PBE+D3(BJ) run on In4GaBi5 (space group R3m), +2.25% biaxial strain in the (0001) plane, other dimensions held (remark: doubtful) finished: density of states N(E) averaged over approximately EF ± 0.2 eV = 0.126 states/eV per atom